DFT results

pyrite-type N₂Si, As incorporated on the Si sublattice, site fraction 1/8
functional: DFT (r2SCAN)
cell length a: 4.500 angstrom
average of the 6 shortest interatomic distances from the doping site: 2.044 angstrom
change in average atomic volume: 4.058 %

AgAl₇La₂ (space group P4̄m2), Ge incorporated on the Al sublattice (site 2 of 5), site fraction 1/28
functional: DFT (r2SCAN)
cell length a: 4.387 angstrom
c: 11.00 angstrom
average of the 4 shortest interatomic distances from the doping site: 2.633 angstrom
change in average atomic volume: 0.159 %

Cr2B (space group I4/mcm), F substituting for B, 1 in 8
functional: DFT (r2SCAN)
cell length a: 5.128 angstrom
c: 4.297 angstrom
average of the 10 shortest interatomic distances from the doping site: 2.280 angstrom
change in average atomic volume: 1.971 %

C₄Ge₃Si₆Sn (space group P1), B incorporated on the Si sublattice (site 1 of 6), site fraction 1/18
functional: DFT (r2SCAN)
cell length a: 3.450 angstrom
lattice parameter b: 3.450 angstrom
c: 20.59 angstrom
average of the 3 shortest interatomic distances from the doping site: 1.947 angstrom
change in average atomic volume: -1.772 %

Cu₂DySi₂ (space group I4/mmm)
functional: DFT (PBEsol)
cell length a: 3.921 angstrom
c: 9.921 angstrom
theoretical density: 7.529 g/cm3
average nearest-neighbour interatomic distance: 2.480 angstrom
minimum atomic pair distance r_min: 2.338 angstrom
experiment: a = 3.965, c = 9.962 Å (ThCr2Si2 type, powder, 300 K, X-ray diffraction)

gamma′-Co₃Ti, Zn incorporated on the Ti sublattice, site fraction 1/8
functional: DFT (r2SCAN)
remark: doubtful
cell length a: 3.587 angstrom
average of the 12 shortest interatomic distances from the doping site: 2.518 angstrom
change in average atomic volume: 0.046 %

TaMo3 (space group P4/mmm), V substituting for Mo (site 1 of 4), 1 in 24
functional: DFT (r2SCAN)
cell length a: 3.175 angstrom
c: 12.77 angstrom
average of the 8 shortest interatomic distances from the doping site: 2.756 angstrom
change in average atomic volume: -0.427 %

AgInSe₂ (space group R3̄m), Mn incorporated on the Ag sublattice, 25% Mn doping
functional: DFT (r2SCAN)
cell length a: 3.978 angstrom
c: 19.65 angstrom
average of the 6 shortest interatomic distances from the doping site: 2.772 angstrom
change in average atomic volume: -0.540 %

Co₂MnSn (space group Fm3̄m), Ge incorporated on the Co sublattice, site fraction 1/16
functional: DFT (r2SCAN)
cell length a: 6.022 angstrom
average of the 8 shortest interatomic distances from the doping site: 2.730 angstrom
change in average atomic volume: 3.612 %

Ge₄Si₃Sn₃ (space group Imm2), B incorporated on the Sn sublattice (site 2 of 3), site fraction 1/9
functional: DFT (r2SCAN)
cell length a: 4.086 angstrom
lattice parameter b: 4.071 angstrom
c: 29.03 angstrom
average of the 4 shortest interatomic distances from the doping site: 2.107 angstrom
change in average atomic volume: -4.941 %

GaRh₅S₈ (space group F222), Se incorporated on the S sublattice (next to 1 Ga and 3 Rh), site fraction 1/16
functional: DFT (r2SCAN)
cell length a: 9.456 angstrom
lattice parameter b: 10.13 angstrom
c: 10.13 angstrom
average of the 4 shortest interatomic distances from the doping site: 2.462 angstrom
change in average atomic volume: 0.930 %

Al₃InTe₄ (space group P6₃mc)
functional: r2SCAN+D3(BJ)
cell length a: 4.130 angstrom
c: 35.01 angstrom

BaNbO₈P₂ (space group C2/m)
functional: DFT (r2SCAN)
cell length a: 8.419 angstrom
lattice parameter b: 5.322 angstrom
c: 7.857 angstrom

chalcopyrite CdGeAs2 (space group I-42d), Ru substituting for Ge, 1 in 8
functional: DFT (r2SCAN)
cell length a: 5.969 angstrom
c: 11.27 angstrom
average of the 4 shortest interatomic distances from the doping site: 2.351 angstrom
change in average atomic volume: -0.579 %

In₂N₆Sc₃Y (space group P3̄m1), Ge incorporated on the In sublattice, site fraction 1/8
functional: DFT (r2SCAN)
cell length a: 3.271 angstrom
c: 15.76 angstrom
average of the 6 shortest interatomic distances from the doping site: 2.166 angstrom
change in average atomic volume: -1.197 %

Co₆NiPt₂ (space group C2/m)
functional: DFT (PBEsol)
cell length a: 10.74 angstrom
lattice parameter b: 3.579 angstrom
c: 5.695 angstrom
theoretical density: 12.83 g/cm3
average nearest-neighbour interatomic distance: 2.445 angstrom
β (conventional cell): 108.3 °

Pt₅Zn (space group P4/mmm), Ga incorporated on the Pt sublattice (site 2 of 3), site fraction 1/20
functional: DFT (r2SCAN)
cell length a: 2.759 angstrom
c: 11.79 angstrom
average of the 12 shortest interatomic distances from the doping site: 2.779 angstrom
change in average atomic volume: 0.222 %

Fe4NiAl5 (space group P4/mmm)
functional: DFT (PBEsol)
cell length a: 2.856 angstrom
c: 14.14 angstrom
theoretical density: 6.005 g/cm3
average nearest-neighbour interatomic distance: 2.455 angstrom
minimum atomic pair distance r_min: 2.435 angstrom

NiTi₂W (space group Fm3̄m), Mo incorporated on the Ti sublattice, site fraction 1/16
functional: DFT (r2SCAN)
cell length a: 6.148 angstrom
average of the 8 shortest interatomic distances from the doping site: 2.654 angstrom
change in average atomic volume: 0.071 %

trirutile Bi₂MgO₆, Cr incorporated on the Mg sublattice, site fraction 1/4
functional: DFT (r2SCAN)
cell length a: 4.845 angstrom
c: 9.826 angstrom
average of the 6 shortest interatomic distances from the doping site: 2.007 angstrom
change in average atomic volume: 0.461 %

Cu₂Te (space group C2/m)
functional: r2SCAN+D3(BJ)
cell length a: 7.775 angstrom
lattice parameter b: 3.890 angstrom
c: 7.405 angstrom

Cd₂MgS₆Zn₃ (space group P3m1), Cl incorporated on the S sublattice (site 3 of 6), site fraction 1/24
functional: DFT (r2SCAN)
cell length a: 3.938 angstrom
c: 19.76 angstrom
average of the 4 shortest interatomic distances from the doping site: 2.643 angstrom
change in average atomic volume: 0.808 %

Fe3Te4 (space group R-3), P substituting for Te (3-fold site), 1 in 16
functional: DFT (r2SCAN)
cell length a: 9.914 angstrom
c: 11.41 angstrom
average of the 3 shortest interatomic distances from the doping site: 2.249 angstrom
change in average atomic volume: -1.083 %

O₃SiSr (space group Pna2₁), Ge incorporated on the Si sublattice, site fraction 1/8
functional: hybrid DFT (HSE06)
cell length a: 6.499 angstrom
lattice parameter b: 11.31 angstrom
c: 4.711 angstrom
average of the 4 shortest interatomic distances from the doping site: 1.746 angstrom
change in average atomic volume: 0.897 %

AgS₄YZr (space group Imma), Se incorporated on the S sublattice (next to 1 Ag, 2 Y and 1 Zr), site fraction 1/16
functional: DFT (r2SCAN)
cell length a: 7.633 angstrom
lattice parameter b: 7.924 angstrom
c: 11.04 angstrom
average of the 4 shortest interatomic distances from the doping site: 2.736 angstrom
change in average atomic volume: 0.761 %

Ir₅PZr (space group P4/mmm)
functional: DFT (r2SCAN)
cell length a: 3.955 angstrom
c: 6.722 angstrom

Ba₂Ir₂SiSn (space group P4mm), Ge incorporated on the Sn sublattice, site fraction 1/4
functional: DFT (PBEsol)
cell length a: 4.225 angstrom
c: 9.130 angstrom
average of the 4 shortest interatomic distances from the doping site: 2.478 angstrom
change in average atomic volume: 2.565 %

LaPdGa2Al4 (space group P4/mmm)
functional: DFT (r2SCAN)
cell length a: 4.289 angstrom
c: 8.191 angstrom

Nb₂S₈TaW (space group P6̄m2), Se incorporated on the S sublattice (site 3 of 4), site fraction 1/32
functional: r2SCAN+D3(BJ)
remark: doubtful: the cells may differ in a second way, such as a distortion that only some of them made, so their differences needn't come from the stated change
cell length a: 3.292 angstrom
average of the 3 shortest interatomic distances from the doping site: 2.573 angstrom
change in average atomic volume: 0.592 %

AgScTe₂ (space group P3̄m1)
functional: hybrid DFT (HSE06)
cell length a: 4.203 angstrom
c: 6.934 angstrom
theoretical density: 6.386 g/cm3
average nearest-neighbour interatomic distance: 2.962 angstrom
minimum atomic pair distance r_min: 2.942 angstrom

Al₄Co₂TaTi (space group Pmm2), Mo incorporated on the Ta sublattice, site fraction 1/4
functional: DFT (r2SCAN)
cell length a: 2.885 angstrom
lattice parameter b: 4.300 angstrom
c: 8.952 angstrom
average of the 12 shortest interatomic distances from the doping site: 2.778 angstrom
change in average atomic volume: -0.808 %

AsBaO₅Sc (space group C2/c)
functional: hybrid DFT (HSE06)
cell length a: 7.186 angstrom
lattice parameter b: 9.594 angstrom
c: 7.438 angstrom